DFT results

With transition-state theory on r2SCAN+rVV10, we obtain for tris(tert-butoxy)(hydroxy)silane adsorbed on a-SiO₂ with a surface OH coverage of 4.1 per nm² (1.45 nm² supercell, gas pressure 10 Pa) (remark: not checked against measurements; one patch of a glass that a learned potential made; the slab has a lower form) a log10 of the equilibrium fractional coverage by the intact molecule at 250 °C, ignoring reactions of -1.7.